DFT results

Crystal & Symmetry & Case & Theory & Remark & Result \\
\hline
orthorhombic aluminium tetraoxycarbide & Cmc2$_1$ & [001] axis strained uniaxially by +1.5% & LDA & doubtful & reciprocal of the direction-averaged inverse hole effective mass 5.510 m0 \\
CaTl2Bi2 & I4/mmm & - & r²SCAN & - & enthalpy of formation -0.28 eV atom⁻¹ \\
monoclinic BiSbSi$_2$O$_7$ & C2 & - & rVV10 & doubtful: it includes the strain energy of another functional's geometry & enthalpy of formation -2.20 eV atom⁻¹ \\
C24H16F4I2N2 & P-1 & - & RS-DDH & - & calculated band gap E$_g$ 5.29 eV \\
rhombohedral InCaBr$_3$ & R3m & constrained to the CaInCl$_3$ lattice & GW (G₀W₀@r²SCAN) & - & calculated lowest direct band-gap energy E$_{dir}$ 5.303 eV \\
triclinic ordered AgTe$_{0.25}$Se$_{0.25}$S$_{1.5}$ & P1 & - & GAM & - & photon energy at which the absorption coefficient reaches 10 μm⁻¹ 2.373 eV; spectral reflectance at 589 nm 26.43 %; refractive index n (λ = 589 nm) 3.105; imaginary refractive index (589 nm) 0.174; refractive index n (λ = 193 nm) 2.138; imaginary refractive index (193 nm) 1.095 \\
Sn4Zr4CN & C2/m & - & HSE12s & - & calculated band gap E$_g$ 0.00 eV \\
CrIr2Te4 & C2/m & - & WC & - & net spin moment 0.55 Bohr magnetons per atom \\
tetragonal SnCo$_2$Zr$_2$ & P4/mbm & uniaxially strained by +3% along [001], zero transverse strain & BEEF-vdW & - & calculated band gap E$_g$ 0.00 eV \\
SrNiRuGe2 & I-4m2 & - & WC & - & DOS within ~0.2 eV of E$_F$ 0.379 states/eV per atom \\
Ru3Ag2Co7 & P3m1 & - & r²SCAN-L & - & net spin moment 0.91 Bohr magnetons per atom \\
rhombohedral ordered Mg$_{0.5}$Zn$_{0.5}$S$_{0.25}$Se$_{0.75}$ & R3m & - & GGA-PBEsol & - & mean atomic volume 23.3 A^3/atom \\